Formula & Space group & System & Functional & Kinetic energy distribution (KED) fraction for one carbon atom 1.64 Å from the defect's boron & Kinetic energy distribution (KED) fraction for one carbon atom 1.65 Å from the defect's boron & Proportion of the vibrational mode's kinetic energy localised on the boron of the defect \\
\hline
4H-SiC & P63mc & B on Si's site next to a vacancy of C, 4H polytype, charge -1, C1 symmetry, local vibrational mode: the 2nd highest of 2, mostly of atoms other than the defect's B, in a phonon gap & r2SCAN & 0.35 & 0.26 & 0.04 \\